Calculated properties

Calculations on CrTiSb2 (P-3m1) with PBEsol yield a bulk modulus of 99 GPa.
Calculations on the (010) face of ordered In0.5Al0.5N (Pna21) (10.0 Å film) with PBEsol yield a mean distance to the nearest neighbour of 1.918 Å, a distance between the film's outermost nuclei of 8.586 Å and a shortest distance between two atoms of 1.791 Å.
With PBEsol, we obtain for the (110) face of L10 FeNi (P4/mmm) (8.7 Å film) a mean distance to the nearest neighbour of 2.439 Å, a distance between the film's outermost nuclei of 6.966 Å and a shortest distance between two atoms of 2.421 Å.
Calculations on MoV3O6 (R3) with WC (remark: doubtful) yield a largest spin moment on one atom of 1.366 μB.
Calculations on H(i)⁰ in NiLa2Si3 (P-6m2) (24-atom cell, from the pure elements) with PET-OMat-S (machine-learned potential) yield a formation energy of -0.42 eV.
With PBE, we obtain for the (010) face of Nb2GeS (Imm2) (3.5 Å film) a density of states within about 0.2 eV of the Fermi level of 0.822 states/eV per atom.
With PBEsol, we obtain for the (11-20) surface of Mn2SeTe (R3m) (8.5 Å film) (remark: not the ground state) a density of states within about 0.2 eV of the Fermi level of 0.489 states/eV per atom, a spin polarisation near the Fermi level of -23.28 % and a largest spin moment on one atom of 4.187 μB.
With PBE+D3, we obtain for Li12Hg3Ag (Pm-3m) (remark: doubtful: it includes the strain energy of another functional's geometry) a formation energy of -0.27 eV/atom.